Calculated properties

At the HSEsol level, the (010) surface of Pd3Sb2 (Ibam) (5.4 Å film) (remark: doubtful) shows an average DOS within approximately ±0.2 eV of the Fermi level of 0.553 states/eV per atom. According to PET-OMat-S (machine-learned potential), AlCu<sub>8</sub> (I4/mmm, #139) has a mean atomic volume of 12.1 Å³ per atom. At the PET-MAD-S 1.6 (machine-learned potential) level, Ti<sub>4</sub>C<sub>3</sub>Sb (P6<sub>3</sub>/mmc, #194) shows a formation enthalpy of -0.96 eV/atom. According to MS-B86bl, a (010)-oriented HgCsFCl<sub>2</sub> surface (P2<sub>1</sub>/m, #11) (thickness t = 6.7 Å) (remark: doubtful: the cells may differ in a second way, such as a distortion that only some of them made, so their differences needn't come from the stated change) has a valence band maximum below the vacuum level of 6.04 eV. According to PBEsol+DMFT, VHf<sub>2</sub>NaF<sub>11</sub> (C2/m, #12) has a largest screened d-shell local moment in the paramagnetic phase of 2.968 μB and a largest instantaneous d-shell magnetic moment of 2.997 μB. According to GGA-PBEsol, LiCa4Sc3 (Cmmm) has a mean atomic volume of 30.3 Å³ per atom. According to BLYP, a Te<sub>As</sub> center in SnCdGePAs (P1, #1) (1/7 substitution) has an average DOS within approximately ±0.4 eV of the Fermi level of 0.144 states/eV per atom. According to r²SCAN, a thin film exposing the (101) face of AuPtCa<sub>4</sub> (film thickness ~12 Å, {111}-oriented with respect to the parent cubic axes, Sr in place of the outermost Ca) has a work function of 2.47 eV. According to HSE, Pb substituting for Cu in CuCdAlTe3 (Cm) (1 in 6) has a calculated largest eigenvalue gap in the neighborhood of the Fermi level of 1.156 eV and a calculated energy gap between occupied and unoccupied states of 0.000 eV. At the GGA-PBEsol level, a neutral V<sub>Ca</sub> center (site 1 of 2) in Nb<sub>3</sub>HfCa<sub>4</sub>N<sub>8</sub> (R-3m, #166) (32-site supercell) shows an average DOS within approximately ±0.4 eV of the Fermi level of 0.243 states/eV per atom. According to GGA-PBEsol, the (010) surface of CoNiAl3 (Imm2) (3.6 Å film) has a surface energy σ of 1.90 J m-2. According to HSE, ZnGa2Se3Te (C2) has a m<sub>e</sub>* of 0.18 m_e. At the DFT-LDA level, a neutral Se<sub>Sb</sub> center (3-fold site) in KSb<sub>2</sub>Se<sub>4</sub> (P-1, #2) (28-site supercell, all Δμ = 0 relative to the elemental phases) (remark: doubtful: it includes the strain energy of another functional's geometry) shows a ΔE<sub>f</sub> of 1.37 eV. According to r²SCAN, a Fe<sub>Mn</sub> center in Co<sub>2</sub>Mn (Fd-3m, #227) (1/8 substitution) (remark: doubtful: it includes the strain energy of another functional's geometry) has an energy of substitution of 0.51 eV. According to r²SCAN, InPt<sub>2</sub>Ca<sub>2</sub> (C2/c, #15) has a mean atomic volume of 22.6 Å³ per atom. At the HISS level, Zn<sub>5</sub>Hg<sub>3</sub>S<sub>6</sub>Se<sub>2</sub> (P3m1, #156) shows a calculated largest eigenvalue gap in the neighborhood of the Fermi level of 1.020 eV and a calculated energy gap between occupied and unoccupied states of 1.020 eV.